Lu2YLa3Se3S3 (space group No. 8) by r²SCAN+SOC -> formation energy -2.21 eV per atom
ReWSe3Te (space group No. 156) by rVV10 -> formation energy -0.14 eV per atom
ErSBr (space group No. 59) by r²SCAN-L (remark: doubtful: it includes the strain energy of another functional's geometry) -> formation energy -2.29 eV per atom
RhRuReGe (space group No. 216) by MACE-MPA-0 (machine-learned potential) -> formation energy 0.27 eV per atom
Sn4PbSeTe4 (space group No. 107) by r²SCAN+rVV10 -> formation energy -0.34 eV per atom
In2Ga3AlP6 (space group P3m1) by PET-MAD-S 1.6 (machine-learned potential) -> formation energy -0.47 eV per atom
MoTiSi4C6 (space group No. 25) by DFT (LDA) -> formation energy -0.03 eV per atom
Mg4SnTe5 (space group I4/mmm) by DFT-PBEsol -> formation energy -0.70 eV per atom